DFT results

| compound | symmetry | theory | result |
|---|---|---|---|
| Ba3SiO5 | I4/mcm | DFT-PBEsol | enthalpy of formation -2.96 eV per atom |
| I1 P1 Zn2 | R3m, no. 160 | SevenNet-0+D3(BJ) (machine-learned potential) | minimum optical phonon frequency ω_min at the Γ point (imaginary modes negative) 34.97 cm-1 |